With HISS, we obtain for the Te-Bi pair (Te_Si–Bi_Si) in diamond cubic Si (space group No. 227) (net magnetization 0 μB (q = +1), 1 μB (q = 0)) (remark: it has rearranged away from the named sites; depends on the cell's size; such values missed their lab check) a ΔE_rel at q = +1, initial geometry q = 0 of 0.04 eV, a Huang-Rhys parameter for charge state +1, from the relaxed geometry of charge state 0 of 1.5, a 1D effective phonon energy ħΩ, charge +1, +1/0 CCD of 24 meV, a ΔE_rel at q = 0, initial geometry q = +1 of 0.03 eV, a Huang-Rhys parameter for charge state 0, from the relaxed geometry of charge state +1 of 1.4 and a 1D effective phonon energy ħΩ, charge 0, +1/0 CCD of 22 meV. With HISS, we obtain for the H-Si pair (H_i–Si_C) in cubic diamond (C) (total magnetic moment 1 μB for q = 0 and 0 μB for q = -1, metastable configuration at q = 0) (remark: the pair isn't bound at some charges; such values missed their lab check) a ΔE_rel at q = 0, initial geometry q = -1 of 0.45 eV, a Huang-Rhys parameter for charge state 0, from the relaxed geometry of charge state -1 of 5.6, a 1D effective phonon energy ħΩ, charge 0, 0/-1 CCD of 81 meV, a ΔE_rel at q = -1, initial geometry q = 0 of 0.45 eV, a Huang-Rhys parameter for charge state -1, from the relaxed geometry of charge state 0 of 4.9 and a 1D effective phonon energy ħΩ, charge -1, 0/-1 CCD of 90 meV. Calculations on La on Hf's site next to Zr on Hf's site in monoclinic HfO2 (space group P21/c) (net spin 3 μB at charge +2 and 2 μB at charge +1) with hybrid DFT (HSE06) (remark: from an extrapolated curve; such values missed their lab check) yield a ΔE_rel at q = +2, initial geometry q = +1 of 1.02 eV and a Huang-Rhys parameter for charge state +2, from the relaxed geometry of charge state +1 of 33. With DFT (r2SCAN), we obtain for the Li-Zr pair (Li_i–Zr_Si) in α-quartz SiO2 (net magnetization 1 μB (q = 0), 0 μB (q = -1)) (remark: from an extrapolated curve; such values missed their lab check) a ΔE_rel at q = -1, initial geometry q = 0 of 2.47 eV. With HISS, we obtain for a substitutional vanadium impurity at the Si site in 3C-SiC (space group No. 216) (net magnetization 1 μB (q = 0), 2 μB (q = -1)) (remark: such values missed their lab check) a ΔE_rel at q = 0, initial geometry q = -1 of 0.42 eV, a Huang-Rhys parameter for charge state 0, from the relaxed geometry of charge state -1 of 4.7, a 1D effective phonon energy ħΩ, charge 0, 0/-1 CCD of 83 meV, a ΔE_rel at q = -1, initial geometry q = 0 of 0.42 eV, a Huang-Rhys parameter for charge state -1, from the relaxed geometry of charge state 0 of 4.8 and a 1D effective phonon energy ħΩ, charge -1, 0/-1 CCD of 82 meV. With HISS, we obtain for the P-As pair (P_Ge–As_Ge) in diamond-cubic Ge (net magnetization 0 μB (q = +2), 1 μB (q = +1)) (remark: the pair isn't bound at some charges; such values missed their lab check) a ΔE_rel at q = +2, initial geometry q = +1 of 0.41 eV, a Huang-Rhys parameter for charge state +2, from the relaxed geometry of charge state +1 of 20, a 1D effective phonon energy ħΩ, charge +2, +2/+1 CCD of 21 meV and a 1D effective phonon energy ħΩ, charge +1, +2/+1 CCD of 16 meV. With DD-r2SCAN, we obtain for a substitutional Bi impurity at the Y site in bixbyite Y2O3 (Y site, CN = 6 (O), d_avg = 2.28 Å, M = 1 μB (q = +1), 0 μB (q = 0)) (remark: one charge is never the lowest (negative U); such values missed their lab check) a ΔE_rel at q = +1, initial geometry q = 0 of 1.05 eV, a Huang-Rhys parameter for charge state +1, from the relaxed geometry of charge state 0 of 18, a 1D effective phonon energy ħΩ, charge +1, +1/0 CCD of 54 meV, a ΔE_rel at q = 0, initial geometry q = +1 of 1.16 eV, a Huang-Rhys parameter for charge state 0, from the relaxed geometry of charge state +1 of 20 and a 1D effective phonon energy ħΩ, charge 0, +1/0 CCD of 54 meV. Calculations on interstitial Ga in 3C-GaP (net magnetization 0 μB (q = +3), 1 μB (q = +2)) with DFT (r2SCAN) (remark: one charge would lose its carrier to a band; such values missed their lab check) yield a ΔE_rel at q = +3, initial geometry q = +2 of 0.12 eV, a Huang-Rhys parameter for charge state +3, from the relaxed geometry of charge state +2 of 3.8, a 1D effective phonon energy ħΩ, charge +3, +3/+2 CCD of 28 meV, a ΔE_rel at q = +2, initial geometry q = +3 of 0.12 eV, a Huang-Rhys parameter for charge state +2, from the relaxed geometry of charge state +3 of 3.6 and a 1D effective phonon energy ħΩ, charge +2, +3/+2 CCD of 30 meV. With HISS, we obtain for the Si-N pair (Si_Ga–N_O) in ZnGaInO4 (space group No. 10) (ordered cation arrangement, at the O site with 2 Ga and 2 Zn nearest neighbours, mean distance 2.03 Å, net magnetization 0 μB in charge state +2 and 1 μB in charge state +1, metastable structure in charge state +2) (remark: a lower electronic state was found; from an extrapolated curve; such values missed their lab check) a ΔE_rel at q = +1, initial geometry q = +2 of 5.23 eV. With HISS, we obtain for C on O's site in α-Al2O3 (space group R-3c) (net spin 1 μB at charge +3 and 0 μB at charge +2) (remark: it has rearranged away from the named sites; such values missed their lab check) a ΔE_rel at q = +3, initial geometry q = +2 of 1.85 eV, a Huang-Rhys parameter for charge state +3, from the relaxed geometry of charge state +2 of 24, a 1D effective phonon energy ħΩ, charge +3, +3/+2 CCD of 71 meV, a ΔE_rel at q = +2, initial geometry q = +3 of 1.83 eV, a Huang-Rhys parameter for charge state +2, from the relaxed geometry of charge state +3 of 24 and a 1D effective phonon energy ħΩ, charge +2, +3/+2 CCD of 69 meV. Calculations on Be on Al's site in wurtzite AlN (space group P63mc) (net spin 1 μB at charge 0 and 0 μB at charge -1) with DFT (r2SCAN) (remark: from an extrapolated curve; such values missed their lab check) yield a ΔE_rel at q = 0, initial geometry q = -1 of 0.82 eV and a Huang-Rhys parameter for charge state 0, from the relaxed geometry of charge state -1 of 16. Calculations on Hg on Ti's site in rutile TiO2 (space group P42/mnm) (net spin 0 μB at charge 0 and 1 μB at charge -1, in a metastable form at charge -1) with DD-r2SCAN (remark: one charge is never the lowest (negative U); depends on the cell's size; such values missed their lab check) yield a ΔE_rel at q = 0, initial geometry q = -1 of 0.84 eV, a Huang-Rhys parameter for charge state 0, from the relaxed geometry of charge state -1 of 15, a 1D effective phonon energy ħΩ, charge 0, 0/-1 CCD of 48 meV and a 1D effective phonon energy ħΩ, charge -1, 0/-1 CCD of 40 meV. With DFT (r2SCAN), we obtain for the H-vacancy pair (H_i–V_N) in β-Si3N4 (3-fold Si-coordinated N site, mean distance 1.73 Å, total magnetic moment 0 μB for q = 0 and 1 μB for q = -1, metastable configuration for q = -1) (remark: one charge is never the lowest (negative U); such values missed their lab check) a ΔE_rel at q = 0, initial geometry q = -1 of 0.83 eV, a Huang-Rhys parameter for charge state 0, from the relaxed geometry of charge state -1 of 16, a 1D effective phonon energy ħΩ, charge 0, 0/-1 CCD of 43 meV, a ΔE_rel at q = -1, initial geometry q = 0 of 0.74 eV, a Huang-Rhys parameter for charge state -1, from the relaxed geometry of charge state 0 of 15 and a 1D effective phonon energy ħΩ, charge -1, 0/-1 CCD of 41 meV. With hybrid DFT (HSE06), we obtain for Ni on Ti's site in tetragonal SrTiO3 (space group I4/mcm) (net spin 1 μB at charge -1 and 2 μB at charge -2) (remark: one charge is never the lowest (negative U); a lower electronic state was found; depends on the cell's size; may include a distortion of the host itself; such values missed their lab check) a ΔE_rel at q = -1, initial geometry q = -2 of 1.10 eV, a Huang-Rhys parameter for charge state -1, from the relaxed geometry of charge state -2 of 24, a 1D effective phonon energy ħΩ, charge -1, -1/-2 CCD of 38 meV, a ΔE_rel at q = -2, initial geometry q = -1 of 1.28 eV, a Huang-Rhys parameter for charge state -2, from the relaxed geometry of charge state -1 of 26 and a 1D effective phonon energy ħΩ, charge -2, -1/-2 CCD of 42 meV. Calculations on a substitutional Sb impurity at the Hf site in ordered Hf0.5Zr0.5O2 (space group No. 7) (net magnetization 1 μB (q = 0), 0 μB (q = -1)) with HISS (remark: one charge is never the lowest (negative U); such values missed their lab check) yield a ΔE_rel at q = 0, initial geometry q = -1 of 1.28 eV, a Huang-Rhys parameter for charge state 0, from the relaxed geometry of charge state -1 of 27, a 1D effective phonon energy ħΩ, charge 0, 0/-1 CCD of 42 meV, a ΔE_rel at q = -1, initial geometry q = 0 of 1.35 eV, a Huang-Rhys parameter for charge state -1, from the relaxed geometry of charge state 0 of 31 and a 1D effective phonon energy ħΩ, charge -1, 0/-1 CCD of 39 meV. With hybrid DFT (HSE06), we obtain for the Ca-Be pair (Ca_Ga–Be_Ga) in wurtzite GaN (space group No. 186) (net magnetization 1 μB (q = +1), 0 μB (q = 0)) (remark: from an extrapolated curve; such values missed their lab check) a ΔE_rel at q = +1, initial geometry q = 0 of 0.92 eV and a Huang-Rhys parameter for charge state +1, from the relaxed geometry of charge state 0 of 18. Calculations on the vacancy-Cu pair (V_Zn–Cu_Zn) in wurtzite ZnO (space group No. 186) (total magnetic moment 2 μB for q = -1 and 1 μB for q = -2, metastable configuration at q = -1) with DFT (r2SCAN) (remark: such values missed their lab check) yield a ΔE_rel at q = -1, initial geometry q = -2 of 0.37 eV, a Huang-Rhys parameter for charge state -1, from the relaxed geometry of charge state -2 of 10, a 1D effective phonon energy ħΩ, charge -1, -1/-2 CCD of 23 meV, a ΔE_rel at q = -2, initial geometry q = -1 of 0.45 eV, a Huang-Rhys parameter for charge state -2, from the relaxed geometry of charge state -1 of 13 and a 1D effective phonon energy ħΩ, charge -2, -1/-2 CCD of 25 meV. With DD-r2SCAN, we obtain for a substitutional Pt impurity at the Zr site in monoclinic ZrO2 (space group No. 14) (total magnetic moment 1 μB for q = -3 and 0 μB for q = -4, metastable configuration at q = -3) (remark: it has rearranged away from the named sites; one charge is never the lowest (negative U); such values missed their lab check) a ΔE_rel at q = -3, initial geometry q = -4 of 1.28 eV, a Huang-Rhys parameter for charge state -3, from the relaxed geometry of charge state -4 of 47, a 1D effective phonon energy ħΩ, charge -3, -3/-4 CCD of 23 meV, a ΔE_rel at q = -4, initial geometry q = -3 of 1.51 eV, a Huang-Rhys parameter for charge state -4, from the relaxed geometry of charge state -3 of 64 and a 1D effective phonon energy ħΩ, charge -4, -3/-4 CCD of 20 meV. With DD-r2SCAN, we obtain for a substitutional C impurity at the S site in 2H-WS2 (space group No. 194) (net magnetization 0 μB (q = 0), 1 μB (q = -1)) (remark: such values missed their lab check) a ΔE_rel at q = 0, initial geometry q = -1 of 0.08 eV, a Huang-Rhys parameter for charge state 0, from the relaxed geometry of charge state -1 of 2.6, a 1D effective phonon energy ħΩ, charge 0, 0/-1 CCD of 31 meV, a ΔE_rel at q = -1, initial geometry q = 0 of 0.09 eV, a Huang-Rhys parameter for charge state -1, from the relaxed geometry of charge state 0 of 2.6 and a 1D effective phonon energy ħΩ, charge -1, 0/-1 CCD of 34 meV. With DFT (r2SCAN), we obtain for a substitutional Os impurity at the Ga site in β-Ga2O3 (space group No. 12) (Ga site, CN = 6 (O), d_avg = 2.00 Å, M = 2 μB (q = +1), 1 μB (q = 0)) (remark: such values missed their lab check) a ΔE_rel at q = +1, initial geometry q = 0 of 0.76 eV, a Huang-Rhys parameter for charge state +1, from the relaxed geometry of charge state 0 of 13, a 1D effective phonon energy ħΩ, charge +1, +1/0 CCD of 50 meV, a ΔE_rel at q = 0, initial geometry q = +1 of 0.72 eV, a Huang-Rhys parameter for charge state 0, from the relaxed geometry of charge state +1 of 13 and a 1D effective phonon energy ħΩ, charge 0, +1/0 CCD of 49 meV. With DD-r2SCAN, we obtain for a substitutional Ti impurity at the Hf site in zircon-type HfSiO4 (net magnetization 1 μB (q = -1), 2 μB (q = -2)) (remark: such values missed their lab check) a ΔE_rel at q = -1, initial geometry q = -2 of 1.22 eV, a Huang-Rhys parameter for charge state -1, from the relaxed geometry of charge state -2 of 24, a 1D effective phonon energy ħΩ, charge -1, -1/-2 CCD of 44 meV, a ΔE_rel at q = -2, initial geometry q = -1 of 1.24 eV, a Huang-Rhys parameter for charge state -2, from the relaxed geometry of charge state -1 of 27 and a 1D effective phonon energy ħΩ, charge -2, -1/-2 CCD of 40 meV.